At the phonons alone in PBEsol, at 300 K level, RhCd2 in P4/mmm, #123 shows an electron MFP at 300 K of 27.9 nm.
According to phonons alone in PBEsol, at 300 K, LuCoAl5 in P4/mmm has an electron MFP at 300 K of 16.9 nm.
At the phonons alone in PBEsol, at 300 K level, LuScRuPt in F-43m, #216 shows an electron MFP at 300 K of 45.0 nm.
At the phonons alone in PBEsol, at 300 K level, La2PdPtP2 in P-6m2, #187 shows an electron MFP at 300 K of 7.8 nm.
According to phonons alone in PBEsol, at 300 K, ScAlGe in I4/mmm has an electron MFP at 300 K of 7.1 nm.
According to phonons alone in PBEsol, at 300 K, LiPd2CuH in P4/mmm, #123 has an electron MFP at 300 K of 21.9 nm.
At the phonons alone in PBEsol, at 300 K level, SrCoSi in P4/nmm, #129 shows an electron MFP at 300 K of 11.0 nm.
At the phonons alone in PBEsol, at 300 K level, Ba2NiIrBr in P-6m2 shows an electron MFP at 300 K of 10.9 nm.
At the phonons alone in PBEsol, at 300 K level, PtCu in P4/mmm, #123 shows an electron MFP at 300 K of 13.6 nm.
According to phonons alone in PBEsol, at 300 K, BaNi2Zn3Al6 in P6/mmm has an electron MFP at 300 K of 10.1 nm.
At the phonons alone in PBEsol, at 300 K level, YAlSi in P63/mmc, #194 shows an electron MFP at 300 K of 20.3 nm.
At the phonons alone in PBEsol, at 300 K level, LiPtH2 in R-3m shows an electron MFP at 300 K of 31.6 nm.
According to phonons alone in PBEsol, at 300 K, CsCl-type LuPd in Pm-3m has an electron MFP at 300 K of 10.6 nm.
At the phonons alone in PBEsol, at 300 K level, CaCo2B2 in I4/mmm shows an electron MFP at 300 K of 21.4 nm.
At the phonons alone in PBEsol, at 300 K level, CsRh2P2 in I4/mmm, #139 shows an electron MFP at 300 K of 13.9 nm.
At the phonons alone in PBEsol, at 300 K level, LiSrSn2 in Cmcm, #63 shows an electron MFP at 300 K of 6.3 nm.